First-principles data

Q: What does r²SCAN give for Ba3GaO4F (I4/mcm, tetragonal)?
A: The Ba-projected mean phonon frequency is 102 1/cm, the Ga-projected mean phonon frequency is 249 1/cm, the O-projected mean phonon frequency is 334 1/cm and the F-projected mean phonon frequency is 227 1/cm.

Q: What does HSE06+SOC give for free holes in Sr3CaTe4 (Cmmm, orthorhombic)?
A: The thermopower at 900 K for a doping level of 1e+18 cm⁻³ is 603 μV K⁻¹, the thermopower at 900 K for a doping level of 1e+19 cm⁻³ is 405 μV K⁻¹, the thermopower at 900 K for a doping level of 1e+20 cm⁻³ is 216 μV K⁻¹ and the thermopower at 900 K for a doping level of 1e+21 cm⁻³ is 74 μV K⁻¹.

Task: estimate the r²SCAN result for CaTi(BO3)2 (R-3) (remark: without LO-TO splitting).
Answer: highest-frequency Γ mode without LO–TO splitting 1226 1/cm

Q: What does r2SCAN+SOC give for electrons in the conduction band of Cu2AlBS4 (I-4, tetragonal)?
A: The thermopower at 900 K for a doping level of 1e+18 cm⁻³ is -596 μV K⁻¹, the thermopower at 900 K for a doping level of 1e+19 cm⁻³ is -400 μV K⁻¹, the thermopower at 900 K for a doping level of 1e+20 cm⁻³ is -228 μV K⁻¹ and the thermopower at 900 K for a doping level of 1e+21 cm⁻³ is -120 μV K⁻¹.

Task: estimate the r2SCAN+rVV10 result for Ca2AuBi (Fm-3m, cubic).
Answer: average self-force constant of Ca 57 N/m, average self-force constant of Au 13 N/m and average self-force constant of Bi 76 N/m

Task: estimate the r²SCAN result for Cu4SnP10 (R3m, rhombohedral).
Answer: rms vibrational amplitude of copper in the c direction at 298 K 0.092 angstrom, rms thermal displacement of Cu atoms normal to the c axis at 298 K 0.122 angstrom, rms vibrational amplitude of tin in the c direction at 298 K 0.104 angstrom, rms thermal displacement of Sn atoms normal to the c axis at 298 K 0.099 angstrom, rms vibrational amplitude of phosphorus in the c direction at 298 K 0.076 angstrom and rms thermal displacement of P atoms normal to the c axis at 298 K 0.080 angstrom

Q: What does r²SCAN give for MgPdSn (F-43m, cubic)?
A: The resistivity temperature coefficient α at 300 K is 0.35 % per K, the ρ(77 K) is 1.2 uOhm cm, the lowest 8 nm nanowire resistivity among the three axes at 300 K is 18 uOhm cm, the current-weighted electron mean free path at 300 K is 14 nm, the Drude relaxation time at 300 K is 13 fs and the electronic heat conductivity λe at 300 K by the Wiedemann–Franz–Lorenz law is 110 W/(m K).

Task: estimate the r²SCAN result for Sc3AsSe2 (Immm, orthorhombic).
Answer: vibrational free energy at 50 K 31 meV/atom, vibrational free energy at 100 K 28 meV/atom, vibrational free energy at 200 K 11 meV/atom, vibrational free energy at 298 K -18 meV/atom, vibrational free energy at 600 K -147 meV/atom and vibrational free energy at 1000 K -379 meV/atom

Task: estimate the r2SCAN+U result for 2H-AgCoO2 (P63/mmc, hexagonal) (T = 600 K).
Answer: phonon frequency at 50% of cumulative κ_lat (grain size 100 nm) 182 1/cm and phonon frequency at 90% of cumulative κ_lat (grain size 100 nm) 349 1/cm

Task: estimate the r2SCAN+rVV10 result for Al2Se3 (P3m1) (at 600 K).
Answer: 100 × F_cubic/F_harmonic at classical thermal displacements 24, percent 4-phonon contribution to τ⁻¹ of heat-carrying phonons 12 and percentage of κ_lat carried by phonon coherences 5

Task: estimate the r²SCAN result for L10 TiGa.
Answer: highest phonon energy ħω_max 41 meV

Q: What does r2SCAN+SOC give for electrons in the conduction band of α-CuAlCl4?
A: The thermopower at 900 K for a doping level of 1e+18 cm⁻³ is -526 μV K⁻¹, the thermopower at 900 K for a doping level of 1e+19 cm⁻³ is -330 μV K⁻¹ and the thermopower at 900 K for a doping level of 1e+20 cm⁻³ is -151 μV K⁻¹.